Calculated properties

SnSi3O8 [Immm]
functional: LAK
hole mass (harmonic mean over directions): 1.361 m_e

boron nitride (BN) [P-6m2], under biaxial strain of +2% in the (0001) plane
functional: GFN1-xTB (tight binding)
remark: doubtful
hole mass (harmonic mean over directions): 1.941 m_e

ZrCaK2O4 [F-43m]
functional: GGA-PBE
remark: doubtful
hole mass (harmonic mean over directions): 2.554 m_e

InScY6N8 [C2/m], under biaxial strain of +2% in the (001) plane
functional: GGA-PBEsol
hole mass (harmonic mean over directions): 0.518 m_e
energy relative to the unstrained cell: 12.05 meV/atom
mean in-plane stress, positive in tension: 6.962 GPa

SnZrS4, 2D sheet
functional: GLLB-SC
hole mass (harmonic mean over directions): 0.407 m_e

Zr2HfPb3O9 [Cmmm]
functional: r²SCAN
remark: doubtful
hole mass (harmonic mean over directions): 0.549 m_e

KCsHCl [P4mm], uniaxial strain ∥ [001]: +2.4%
functional: GGA-PBEsol
remark: doubtful
hole mass (harmonic mean over directions): 1.123 m_e

Ga7InP5As3 [Cm]
functional: r²SCAN
hole mass (harmonic mean over directions): 0.180 m_e

GeSi2O6 [C222], +1.5% biaxial strain in the (001) plane
functional: GGA-PBEsol
remark: doubtful
hole mass (harmonic mean over directions): 2.774 m_e

Cu2ClI [P3m1]
functional: GGA-PBEsol
hole mass (harmonic mean over directions): 0.443 m_e

Zr2ScKO6 [P4/mmm]
functional: GGA-PBEsol
remark: doubtful
hole mass (harmonic mean over directions): 1.229 m_e

magnesium silicon arsenide (MgSiAs2) [Pna21], in the unit cell of MgSiP2
functional: GGA-PBEsol
hole mass (harmonic mean over directions): 0.351 m_e